DFT results

Formula, Symmetry, Case, Method, Result
CaGe, "Cmcm, orthorhombic", "neutral Ge-site vacancy, at the Ge-rich extreme", DFT (r2SCAN), unrelaxed formation energy 2.06 eV
Ba2Ir3O9, I23, "neutral O vacancy, site 12d at 0.36 0 0, O-rich", DFT (r2SCAN), unrelaxed formation energy 3.39 eV; change of net moment 0.0 μB
Ba2YAg5S6, "C2/m, monoclinic", "neutral Ba-site vacancy, at the Ba-rich extreme", DFT (r2SCAN), unrelaxed formation energy 6.74 eV; change of net moment 0.0 μB
La3RhIn5, "P-62m, hexagonal", "neutral In-site vacancy, 2d (1/3, 2/3, z) with z = 0.5, In-rich chemical potentials", DFT (r2SCAN), unrelaxed formation energy 1.62 eV; change of net moment 0.0 μB
CuBe2GaTe4, "I-42m, tetragonal", "neutral Cu-site vacancy, at the Cu-rich extreme", r2SCAN+rVV10, unrelaxed formation energy 0.58 eV
FeSi-type RuSi, "P2_13, cubic", "neutral Si-site vacancy, at the Si-rich extreme", DFT (r2SCAN), unrelaxed formation energy 3.40 eV
TiNiSb, "F-43m, cubic", "neutral Ti-site vacancy, at the Ti-rich extreme", DFT (r2SCAN), unrelaxed formation energy -0.09 eV; change of net moment 0.6 μB
SnPO3F, "P2_1/c, monoclinic", "neutral F-site vacancy, at the F-rich extreme", r2SCAN+rVV10, unrelaxed formation energy 5.47 eV; change of net moment 1 μB
theta-CuGa2, "P4/mmm, tetragonal", "neutral Cu-site vacancy, at the Cu-rich extreme", DFT (r2SCAN), unrelaxed formation energy 0.70 eV; change of net moment 0.0 μB
InAl7N8, "Cm, monoclinic", "neutral Al-site vacancy, 4b site (0.34, 0.25, 0.18), under Al-rich conditions", DFT (r2SCAN), unrelaxed formation energy 10.21 eV; change of net moment 3 μB
WCoP, Pnma, "neutral P vacancy, P-rich", DFT (r2SCAN), unrelaxed formation energy 3.43 eV; change of net moment 0.0 μB
Zn4Se3S, P-43m, "neutral Zn vacancy, Zn-rich", DFT (r2SCAN), unrelaxed formation energy 4.05 eV
Ba2Mn3Sb2O2, I4/mmm, "neutral O vacancy, O-rich", DFT (r2SCAN), unrelaxed formation energy 5.40 eV; change of net moment 0.8 μB
Ni2GeSi, P21/m, "neutral Ge vacancy, Ge-rich", DFT (r2SCAN), unrelaxed formation energy 1.68 eV; change of net moment 0.0 μB
Mg2B2O5, P-1, "neutral Mg vacancy, site 2i at 0.23 0.21 0.35, Mg-rich", DFT (r2SCAN), unrelaxed formation energy 10.61 eV; change of net moment 2 μB
CaRhSn2, "Cmcm, orthorhombic", "neutral Rh-site vacancy, at the Rh-rich extreme", DFT (r2SCAN), unrelaxed formation energy 1.89 eV; change of net moment 0.0 μB
Ta6S, "C2/c, monoclinic", "neutral S-site vacancy, at the S-rich extreme", DFT (r2SCAN), unrelaxed formation energy 3.95 eV; change of net moment 0.0 μB
LaPt2Si2, P4/nmm, "neutral Pt vacancy, site 2a at 0.75 0.25 0, Pt-rich", DFT (r2SCAN), unrelaxed formation energy 2.15 eV; change of net moment 0.0 μB
BaCr2As2, "I4/mmm, tetragonal", "neutral Cr-site vacancy, at the Cr-rich extreme", DFT (r2SCAN), unrelaxed formation energy 1.29 eV; change of net moment 3.4 μB
LaZnSbO, P4/nmm, "neutral Zn vacancy, Zn-rich", DFT (r2SCAN), unrelaxed formation energy 0.77 eV; change of net moment 0.0 μB
La6WO12, "R-3, rhombohedral", "neutral O-site vacancy, at (0.04, 0.86, 0.89), Wyckoff 18f, μ_O at the O-rich limit", DFT (r2SCAN), unrelaxed formation energy 6.54 eV; change of net moment 0.0 μB
YNiIn2, "Cmcm, orthorhombic", "neutral Y-site vacancy, at the Y-rich extreme", DFT (r2SCAN), unrelaxed formation energy 3.16 eV; change of net moment 0.0 μB
Ca2Pd2Ga, "C2/c, monoclinic", "neutral Pd-site vacancy, at the Pd-rich extreme", DFT (r2SCAN), unrelaxed formation energy 2.05 eV; change of net moment 0.0 μB
Fe3C-type Pd3Si, -, "neutral Pd-site vacancy, 4c site (0.01, 0.25, 0.1), under Pd-rich conditions", DFT (r2SCAN), unrelaxed formation energy 1.61 eV; change of net moment 0.0 μB